Calculated properties

According to r2SCAN ΔSCF on r2SCAN+rVV10 geometries, a surface Ta atom (bonded to 5 N and H, and to C of the adsorbate; 0.7 Å below the adsorbate-free surface's top heavy atom; one of 2 alike) beside intact adsorbed GaMe3 on clean cubic TaN(100) in a distorted geometry (coverage 0.65 × 10¹⁴ cm⁻²) (remark: its lab check passed, but had no case like this; the thin slab distorts; the surface is metastable, as it has a lower form; the slab is probably too thin, so it may be 0.4 eV off; its calibration, in a metal, may not carry over) has a binding energy of the Ta 4f7/2 photoemission line (zero at the Fermi level, calibrated using one measured line) of 23.96 eV.

According to RPBE ΔSCF on r2SCAN+rVV10 geometries, a surface Ta atom (bonded to H and 10 Ta, and to 2 B of the adsorbate; level with the adsorbate-free surface's top heavy atom; one of 2 alike) beside reacted B2H6 (split into 2 × BH2 (on Ta) and 2 × H (on Ta)) on clean (110) surface of tantalum (coverage 0.81 × 10¹⁴ cm⁻²) (remark: its lab check passed, but had no case like this; other products may be lower) has a binding energy of the Ta 4f7/2 photoemission line (zero at the Fermi level, calibrated using one measured line) of 21.91 eV and a ΔEB(Ta 4f7/2) relative to the substrate line of 0.34 eV.

At the HSE06 ΔSCF on r2SCAN+rVV10 geometries level, a Ta atom (in a molecule with no bond to the surface; bonded to 5 N) of intact adsorbed Ta(NMe2)5 on hydroxylated α-Al2O3(0001) (15.3 bridging OH/nm²) (coverage 0.73 × 10¹⁴ cm⁻²) (remark: its lab check passed, but had no case like this; its calibration, in a metal, may not carry over; less sure for a transition metal in a compound) shows a Ta 4f7/2 core ionization energy (relative to the vacuum level of the surface with no adsorbate, calibrated using one experimental peak) of 28.68 eV.

At the HSE06 ΔSCF on r2SCAN+rVV10 geometries level, a Ta atom (in C8H24N4Ta; bonded to 4 N, and to Ge of the surface) of reacted Ta(NMe2)5 (split into C8H24N4Ta (on Ge) and C2H6N (on Ge)) on bare Ge(100), with buckled dimers (p(2×2)) (coverage 0.78 per nm²) (remark: its lab check passed, but had no case like this; its calibration, in a metal, may not carry over; other products may be lower; less sure, as electrons probably drifted into a level that the hole pulls down; less sure for a transition metal in a compound) shows a Ta 4f7/2 core ionization energy (relative to the vacuum level of the surface with no adsorbate, calibrated using one experimental peak) of 29.25 eV.

According to r2SCAN ΔSCF on r2SCAN+rVV10 geometries, a Ta atom (in Cl4Ta; bonded to 4 Cl, and to 3 Rh of the surface) of the adsorbed product of the step TaCl5 → TaCl4* + Cl* on clean (111) surface of rhodium (coverage 1.01 × 10¹⁴ cm⁻²) (remark: its lab check passed, but had no case like this; its calibration, in a metal, may not carry over; the product may have lower forms; less sure for a transition metal in a compound) has a binding energy of the Ta 4f7/2 photoemission line (zero at the Fermi level, calibrated using one measured line) of 24.39 eV.

At the r2SCAN ΔSCF on r2SCAN+rVV10 geometries level, a Ta atom (bonded to 5 F, and to 2 O of the surface) of intact adsorbed TaF5 on OH-terminated amorphous HfO2 (6.7 OH nm⁻²) (coverage 0.84 × 10¹⁴ cm⁻²) (remark: its lab check passed, but had no case like this; one small patch, and a learned potential made the glass; its calibration, in a metal, may not carry over; less sure, as electrons probably drifted into a level that the hole pulls down; less sure for a transition metal in a compound) shows a Ta 4f7/2 core ionization energy (relative to the vacuum level of the surface with no adsorbate, calibrated using one experimental peak) of 32.68 eV.

At the r2SCAN ΔSCF on r2SCAN+rVV10 geometries level, a Ta atom (in F5Ta; bonded to 5 F, and to Cl of the surface) of reacted TaF5 (turned into ClF5Ta (with Cl from the slab, on Si)) on Cl-terminated Si(100)-(2×1) (one Cl per dimer atom) (coverage 0.85 × 10¹⁴ cm⁻²) (remark: its lab check passed, but had no case like this; its calibration, in a metal, may not carry over; other products may be lower; less sure, as electrons probably drifted into a level that the hole pulls down; less sure for a transition metal in a compound) shows a Ta 4f7/2 core ionization energy (relative to the vacuum level of the surface with no adsorbate, calibrated using one experimental peak) of 33.54 eV.